rev-vdW-DF2//r2SCAN+rVV10 predicts that the reaction NH2(g) + H* → NH3(g) (abstraction by a radical) at a surface C atom on H-covered 4H-SiC(000-1) (0.98 nm² cell) (remark: not checked against measurements) has a reactant adsorption energy (negative if bound) of -0.19 eV, an E(separated products) − E(separated reactants) of -0.50 eV, a ΔE (separated reactants → adsorbed products, before desorption) of -0.73 eV and an energy of desorption of the volatile reaction product of 0.23 eV.

RPBE//r2SCAN+rVV10 predicts that the ligand transfer F* + HCl → Cl* + HF, which hands Cl to a top Hf atom (originally bonded to 6 F) on HfF4(-111) (1.78 nm² cell) (remark: r2SCAN+rVV10 missed its lab check on barriers; a more strongly bound state lies off this path; the barrier may be largely the molecule's release from another site) has an effective barrier including desorption, defined as the largest rise from any state to a later state of 0.47 eV.

one-shot HSE06 on r2SCAN+rVV10 orbitals and geometries gives a Pca2_1 ZrO2 (111) slab in vacuum (6 cation layers) (polar axis c, with 1 × (OH⁻ added on the positive face and H⁺ added on the negative face), doped with 2 Y for Zr and 1 O vacancy per 46 Å² cell, dopants in the outermost cation layer at the polarization's positive face) (remark: not checked against measurements; includes a lasting rearrangement of the host; sensitive to the arrangement of H; the k-mesh can miss a band edge) an ionization energy at the positive polar face of 6.69 eV, an ionization potential of the negatively polarized surface of 7.05 eV, a χ (P⁺ surface) of 1.19 eV, an electron affinity of the negative polar surface of 1.55 eV and a calculated energy gap (counting any surface states) of 5.5 eV.

DD-RSH-CAM predicts that a Ta_Mg center in ordered Mg0.25Zn0.75Se in P-43m, #215 (an ordered alloy) has a ZPL position for electron capture by a center of charge +2 of 2.07 eV, a Franck-Condon shift dFC for capture of an electron by a center of charge +2 of 0.32 eV, a ⟨ħω⟩ (e⁻ capture, initial q = +2) of 24 meV, a S (Huang–Rhys, lower bound) for e⁻ capture at q = +2 of 13.0, a classical activation energy for non-radiative electron capture by a centre of charge +2 of 2.44 eV and an Eem (radiative e⁻ capture, initial charge +2) of 1.76 eV.

r2SCAN ΔSCF on r2SCAN+rVV10 geometries predicts that a C atom (bonded to 3 H and Si; one of 2 alike) of intact adsorbed SiMe2(OMe)2 on bare Cu(111) (coverage 1.14 per nm²) (remark: not checked against measurements) has an initial-state part of the C 1s shift (relative to C bonded to 3 H and Si in gaseous SiMe2(OMe)2, after adding the adsorbate-free surface's work function) of 1.56 eV.

r2SCAN predicts that a Ge_In center in ordered In0.25Al0.75As in P-43m, #215 (an ordered alloy) has an unpaired electron count at charge +1 of 0.0 and an unpaired electron count at charge 0 of 1.

harmonic transition-state theory on r2SCAN+rVV10//rev-vdW-DF2 predicts that the reaction Al(CH3)3* → Al(CH3)2* + CH3* on Al-terminated RuAl(100) precovered with 11.2 CO per nm² (1.07 nm² cell) (remark: the same calculation in rev-vdW-DF2 missed its lab check on clean surfaces' barriers; the surface itself rearranges; the layer rearranges into a higher form than its reference, and a lower one may exist; the path may rise further; only an estimate, as no saddle converged) has a log10 of the reactive sticking coefficient at 300 °C, neglecting site blocking by the layer of -39.4.

HSE06 predicts that N on O's site with added H near the interface of amorphous Al2O3 on amorphous InGaZn4O7 (2.2 Å into the amorphous InGaZn4O7 from interface 1) (remark: one site in one model; the passivant doesn't stay bonded at the defect) has a M_tot (spin) for charge state +3 of 1 μB and a max. Hirshfeld spin per atom (N, q = +3) of 0.62 μB.

r2SCAN+rVV10 gives a Pca2_1 ZrO2 (001) slab in vacuum (6 cation layers) (polar axis c, 1×2 cell, with 2 × (OH⁻ added on the positive face and H⁺ added on the negative face), doped with 1 Mg for Zr and 1 O vacancy per 53 Å² cell, dopants in the outermost cation layer at the polarization's positive face) (remark: not checked against measurements; the doped film is only metastable; includes a lasting rearrangement of the host) a mean Δ bond vector, doped vs undoped, cation layer 1 from the positive end of the polarization of 0.54 angstrom, a mean Δ bond vector, doped vs undoped, cation layer 2 from the positive end of the polarization of 0.15 angstrom, a mean Δ bond vector, doped vs undoped, cation layer 3 from the positive end of the polarization of 0.05 angstrom, a mean Δ bond vector, doped vs undoped, cation layer 4 from the positive end of the polarization of 0.02 angstrom, a mean Δ bond vector, doped vs undoped, cation layer 5 from the positive end of the polarization of 0.01 angstrom and a mean Δ bond vector, doped vs undoped, cation layer 6 from the positive end of the polarization of 0.00 angstrom.

PBEsol predicts that disorder due to antisite defects in AlOs in Pm-3m, #221 (long-range order parameter 0.75, where 1 is ordered and 0 random, begun with parallel moments) (remark: relaxed without spin) has an RMS atomic displacement from lattice sites of 0.13 angstrom and a peak principal strain w.r.t. the perfect crystal of equal volume, any cell, error up to 2 percentage points of 0.7 %.

ωB97M-V/C-PCM//B3LYP-D4 predicts that SiF(SiH3)3 + HOCl → HCl + SiF(SiH3)2(OSiH3) (in water) (undissociated molecules at 1 mol/L in pure water, no explicit solvent) (remark: checked against only a few measurements) has a ΔG_rxn at 25 °C of -438.0 kJ/mol.

PBE0-D3(BJ) on r2SCAN+rVV10 geometries gives the reaction B-C + HBr → B-Br + H-C of one molecule with one B-C bond in H-containing amorphous SiBCN (8 at.% H, simulated as Si28B24N54C8H10) (at one 1.72 Å bond picked for a low transition state, with the attacked B bonded to 1 N and 2 C, and the leaving C to 4 B at angles of 87°, 109° and 119° to the bond) (remark: the glass is a bond-switching model; this glass's gap and easiest reactions may be those of defects; the molecule splits at another bond first) a calculated band gap Eg of the simulation cell (Γ point, product) of 3.70 eV.